Calculated properties

TM run on In2AsAlSb4 [Pm, monoclinic] finished: N(E) within ~0.2 eV of EF = 0.072 states/eV per atom
HISS run on BePbGe2P4 [I-4], on the lattice of BeCdGe2P4 finished: N(E) within ~0.2 eV of EF = 0.354 states/eV per atom
DFT-PBEsol run on NiCu3Mg2 [P-3m1, trigonal] finished: N(E) within ~0.2 eV of EF = 0.530 states/eV per atom, Hill-averaged shear modulus GH = 32.57 GPa, aggregate Young's modulus Y (VRH) = 87.87 GPa, elastic constant C11 = 156.0 GPa, elastic constant C12 = 65.29 GPa, elastic constant C13 = 54.94 GPa
DFT-PBEsol run on Hf2AgCu [P4/mmm] finished: N(E) within ~0.2 eV of EF = 1.022 states/eV per atom, average vF = 4.256 10⁵ m/s, direction-averaged Drude plasma frequency = 5.920 eV, basal-plane Drude plasma energy ħω_p = 6.437 eV, intraband plasma energy for polarisation parallel to the c axis = 4.721 eV, bulk resistivity × MFP, directional mean = 7.017 10⁻¹⁶ Ω m²
TPSS run on Mg6LaSc [P4/mmm] finished: N(E) within ~0.2 eV of EF = 0.572 states/eV per atom
DFT-PBEsol run on Hf2PtPd [Amm2, orthorhombic] finished: N(E) within ~0.2 eV of EF = 0.554 states/eV per atom, average vF = 3.595 10⁵ m/s, Hill-averaged shear modulus GH = 49.27 GPa, aggregate Young's modulus Y (VRH) = 135.3 GPa, direction-averaged Drude plasma frequency = 3.768 eV, bulk resistivity × MFP, directional mean = 16.57 10⁻¹⁶ Ω m²
DFT-HSE06 run on CdYAuGa [F-43m] (remark: doubtful) finished: N(E) within ~0.2 eV of EF = 0.357 states/eV per atom, average vF = 8.006 10⁵ m/s
DFT (LDA) run on Ag2TlBSe4 [I-4] finished: N(E) within ~0.2 eV of EF = 0.074 states/eV per atom
DFT-r2SCAN run on LiMn3S4F2 [P-3m1, trigonal], -2% uniaxial strain along [11-20] finished: N(E) within ~0.2 eV of EF = 0.249 states/eV per atom, DOS spin polarization near EF = 92.23 %, highest spin magnetic moment among all atomic sites = 4.145 μB
DFT (LDA) run on NiAs-type PtSn [P63/mmc], +1.5% biaxial strain in the (0001) plane finished: N(E) within ~0.2 eV of EF = 0.387 states/eV per atom, average vF = 9.449 10⁵ m/s
SCAN run on ZrMoN [P4/nmm, tetragonal] finished: N(E) within ~0.2 eV of EF = 0.390 states/eV per atom
DFT-PBEsol run on ScRuCo2C [P4/mmm], -1% biaxial strain in the (001) plane finished: N(E) within ~0.2 eV of EF = 0.443 states/eV per atom, DOS spin polarization near EF = -25.86 %, highest spin magnetic moment among all atomic sites = 0.492 μB, strain energy = 3.784 meV atom⁻¹, mean in-plane normal stress in the tension-positive convention = -5.290 GPa
DFT-HSE06 run on CuHf2As3 [P-4m2] finished: N(E) within ~0.2 eV of EF = 0.245 states/eV per atom
SCAN run on BaHfAs2 [R-3m, rhombohedral] finished: N(E) within ~0.2 eV of EF = 0.134 states/eV per atom
DFT-PBEsol run on YCoF6 [R-3, rhombohedral] finished: N(E) within ~0.2 eV of EF = 0.874 states/eV per atom, DOS spin polarization near EF = -100 %, Hill-averaged shear modulus GH = 16.11 GPa, aggregate Young's modulus Y (VRH) = 26.94 GPa, elastic constant C11 = 29.42 GPa, elastic constant C12 = -21.19 GPa
r2SCAN+SOC run on Sc2S [I4/mmm, tetragonal] finished: N(E) within ~0.2 eV of EF = 0.685 states/eV per atom
DFT-HSE06 run on RuPdP [P4/nmm, tetragonal], on the lattice of CoPdP finished: N(E) within ~0.2 eV of EF = 0.484 states/eV per atom
DFT-HSE06 run on SrCd2Sn2 [I4/mmm, tetragonal], on the lattice of SrCd2Ge2 finished: N(E) within ~0.2 eV of EF = 0.295 states/eV per atom
r2SCAN+SOC run on Hf2ScN [P63/mmc, hexagonal], +2.4% uniaxial strain along [11-20], other dimensions held finished: N(E) within ~0.2 eV of EF = 0.774 states/eV per atom
DFT-HSE06 run on V2CO [I41/amd, tetragonal] finished: N(E) within ~0.2 eV of EF = 0.538 states/eV per atom
rev-vdW-DF2 run on Rb2PdF5 [P4/mmm], +1.2% biaxial strain in the (100) plane finished: N(E) within ~0.2 eV of EF = 0.072 states/eV per atom, strain energy = 1.425 meV atom⁻¹, mean in-plane normal stress in the tension-positive convention = 0.942 GPa
r2SCAN+SOC run on TiCo2Ge [Fm-3m], -1% biaxial strain in the (110) plane finished: N(E) within ~0.2 eV of EF = 0.207 states/eV per atom, highest spin magnetic moment among all atomic sites = 1.162 μB, maximum absolute m_orb over all atomic sites = 0.028 μB
HSE12s run on NbIrGa [P-62m, hexagonal] finished: N(E) within ~0.2 eV of EF = 0.312 states/eV per atom
DFT-r2SCAN run on B2 IrAl [Pm-3m], +2.25% biaxial strain in the (110) plane, other dimensions held finished: N(E) within ~0.2 eV of EF = 0.291 states/eV per atom, average vF = 3.561 10⁵ m/s, strain energy = 23.03 meV atom⁻¹, mean in-plane normal stress in the tension-positive convention = 11.52 GPa